| Compound | Space group | Functional | Remark | ΔE<sub>f</sub> [eV/atom] |
|---|---|---|---|---|
| BeMgZn2Te4 | P-42m | DFT-HSE06 | - | -0.65 |
| Sn<sub>2</sub>NbSr<sub>3</sub>O<sub>9</sub> | P-3m1, trigonal | DFT-r2SCAN | - | -2.60 |
| Y<sub>4</sub>Sr<sub>3</sub>O<sub>9</sub> | R3, rhombohedral | DFT-r2SCAN | - | -3.49 |
| Al<sub>2</sub>Cu<sub>2</sub>Rh | Cm, monoclinic | DFT-PBEsol | - | -0.46 |
| Al<sub>4</sub>Cu<sub>2</sub>Rh | R-3m, rhombohedral | DFT-r2SCAN | - | -0.48 |
| InPtPd2 | P4/mmm | SOGGA11 | - | -0.41 |
| InHfZn | I4mm | DFT-r2SCAN | - | -0.12 |
| MoZrS<sub>2</sub>Te<sub>2</sub> | P3m1, trigonal | r2SCAN+rVV10 | - | -0.89 |
| Rb<sub>2</sub>AsCl<sub>5</sub> | I4mm, tetragonal | MACE-MPA-0 (machine-learned potential) | - | -1.49 |
| AlPdSrBa | R3m, rhombohedral | r2SCAN+SOC | - | -0.47 |
| NiC2N2SeS | Cm | optB86b-vdW | doubtful: it includes the strain energy of another functional's geometry | 0.22 |
| V<sub>3</sub>TaCN<sub>3</sub> | P4mm, tetragonal | DFT-HSE06 | - | -0.87 |
| Sn<sub>2</sub>Ge<sub>2</sub>STe<sub>3</sub> | R3m, rhombohedral | optB88-vdW | doubtful: it includes the strain energy of another functional's geometry | -0.26 |
| PbCu<sub>2</sub>Se<sub>2</sub>Te | Imm2, orthorhombic | PET-MAD-S 1.6 (machine-learned potential) | - | -0.22 |
| AuTa | Cmme, orthorhombic | WC | - | -0.11 |
| Ba2HgO2Br2 | C2/m | DFT-r2SCAN | - | -2.25 |
| CuAgAu<sub>2</sub> | Immm, orthorhombic | r2SCAN+rVV10 | doubtful: it includes the strain energy of another functional's geometry | -0.03 |
| AuRb<sub>2</sub>Br | R-3m, rhombohedral | RPA@r2SCAN | - | -1.18 |
| MoTiTaP<sub>3</sub> | R3, rhombohedral | DFT-r2SCAN | - | -0.99 |
| SnPtCa | P4/nmm, tetragonal | DFT-PBEsol | - | -0.77 |
| Cd<sub>2</sub>SiO<sub>4</sub> | I-42d, tetragonal | MS-B86bl | doubtful: it includes the strain energy of another functional's geometry | -1.70 |
| Ag<sub>2</sub>SrSiS<sub>3</sub>Se | P1, triclinic | DFT-HSE06 | - | -0.96 |
| Cu<sub>5</sub>Os | Cmmm, orthorhombic | r2SCAN+rVV10 | - | 0.29 |
| Al<sub>3</sub>Sc<sub>4</sub>N<sub>7</sub> | R3m, rhombohedral | DFT-r2SCAN | - | -1.79 |